Calculated properties

r²SCAN ΔSCF on r²SCAN+rVV10 geometries run on clean C54 TiSi2(001) surface, C atom (bonded to 3 H and Zn, and to Ti of the surface; one of 2 alike) of intact adsorbed ZnMe2, surface coverage 0.64 nm⁻² (remark: not checked against measurements; the thin slab distorts; the surface is metastable, as it has a lower form) finished: ΔBE(C 1s) + Φ(adsorbate-free surface), relative to C coordinated to 3 H and one Zn in gaseous ZnMe2 = -1.86 eV, initial-state part of the C 1s shift (relative to C bonded to 3 H and Zn in gaseous ZnMe2, after adding the adsorbate-free surface's work function) = 0.72 eV, final-state (screening) part of the C 1s shift (relative to C bonded to 3 H and Zn in gaseous ZnMe2, after adding the adsorbate-free surface's work function) = -2.58 eV
r2SCAN run on Sc migration in bulk Ru (remark: this method missed its lab check) finished: energy penalty for substitutional occupancy by Sc relative to its most stable state there = 0.00 eV, relative stability of the Sc_Ru–V_Ru pair (energy above the most stable Sc state there) = 2.48 eV
r2SCAN run on added W atom in a-SiCN:H (H content 39 at.%), averaged over the lowest-energy site in each cell (remark: not checked against measurements; the glass is a bond-switching model) finished: transition level ε(+2/+1) measured from the VBM = 0.54 eV, transition level ε(+1/0) measured from the VBM = 0.93 eV
PBEsol on HSE06 geometries run on rutile TiO2 (P42/mnm), Al on Ti's site next to F on O's site, charge -1, spin 1/2, about C1 symmetry, nucleus: Ti with 6 O at 1.92 to 2.00 Å, 3.57 Å from the atom with the most spin, mean of 2 alike finished: net spin within the atom's Voronoi cell = 0.031 electrons
r2SCAN run on a-InGaZnO (In:Ga:Zn = 3:2:1), O atom (bonded to 3 In at 2.04 to 2.10 Å), non-defective cell, melt-quench realization 3 (remark: such values missed their lab check; a learned potential made the glass) finished: nuclear quadrupole coupling constant C_Q of ¹⁷O = 5.51 MHz, asymmetry parameter η of the electric field gradient tensor = 0.55
rev-vdW-DF2 run on H diffusion along the coincidence interface of Ru(0001) with two sheets of graphene, near-coincidence match of 13:16 surface cells, in-plane rotation 13.9°, misfit accommodated by straining graphene -1% and -1% (remark: the same calculation in r2SCAN missed its lab check; an idealized interface) finished: Arrhenius activation energy for diffusion along [2-1-10], including any point-defect formation term = 1.01 eV, Arrhenius activation energy for diffusion along [01-10], including any point-defect formation term = 1.01 eV, minimum activation energy over directions, referenced to bulk diffusion = 0.52 eV, activation energy in the easiest direction minus the bulk value, plus the segregation energy = 0.00 eV
transition-state theory with Eckart tunneling on PBE0-D3(BJ)//ωB97X-D3(BJ) run on the gas-phase protolysis SiHCl3 + HBr → SiHBrCl2 + HCl (remark: the same calculation in ωB97M-V missed its lab check on rates) finished: log10 of the bimolecular rate constant in cm³/(molecule·s) at 100 °C (high-pressure limit) = -32.5, log10 of the bimolecular rate constant in cm³/(molecule·s) at 200 °C (high-pressure limit) = -28.3, log10 of the bimolecular rate constant in cm³/(molecule·s) at 300 °C (high-pressure limit) = -25.6, log10 of the bimolecular rate constant in cm³/(molecule·s) at 400 °C (high-pressure limit) = -23.6
r2SCAN run on beta-Ga2O3 (C2/m), Zr on Ga's site next to interstitial H, charge 0, at a 6-fold site of Ga, Cs symmetry, local vibrational mode: the 3rd highest of 3 finished: fractional contribution of the defect's hydrogen atom to the kinetic energy of the mode = 0.95
r²SCAN+rVV10 on r²SCAN geometries run on H-terminated Si0.5Ge0.5(100)-(2×1) (one H per dimer atom) after addition of 1.6 HCl per nm², recoil ejection of H from the surface, T = 0 K, cell area A = 1.22 nm², outward recoil ⊥ surface, H bound to 1 surface Ge, height −0.49 Å relative to the topmost atom (remark: not checked against measurements) finished: neutral H removal energy at frozen geometry = 3.19 eV
r2SCAN run on Ge (Fd-3m), ordered alloy with Zn on 1 of 16 Ge sites, neutral Ge15Zn cell of symmetry F-43m, in shear on (111) along [11-2], other stresses relaxed finished: volume strain ε_V under 21% applied shear strain = -0.8 %, volume strain ε_V under 24.5% applied shear strain = -1.2 %, volume strain ε_V under 28% applied shear strain = -1.7 %, volume strain ε_V under 31.5% applied shear strain = -2.3 %, volume strain ε_V under 35% applied shear strain = -2.8 %, volume strain ε_V under 38.5% applied shear strain = -3.5 %
RPBE + harmonic transition-state theory on rescaled rev-vdW-DF2 geometries and vibrations run on C penetration into RuAl(110) (Al/Ru termination), carbon at 1.3 atoms per nm², moving from its lowest energy minimum at depths up to 2.15 Å to its lowest at depths of 2.15 to 4.3 Å (remark: not checked against measurements) finished: common logarithm of the first-order rate constant (s⁻¹) at 200 °C = -3.3, common logarithm of the first-order rate constant (s⁻¹) at 300 °C = -0.4, common logarithm of the first-order rate constant (s⁻¹) at 400 °C = 1.6
r2SCAN run on a-InGaO (In:Ga = 1:5), O atom (bonded to 3 Ga at 1.87 to 2.02 Å), non-defective cell, melt-quench realization 7 (remark: such values missed their lab check; a learned potential made the glass) finished: nuclear quadrupole coupling constant C_Q of ¹⁷O = 6.71 MHz, asymmetry parameter η of the electric field gradient tensor = 0.26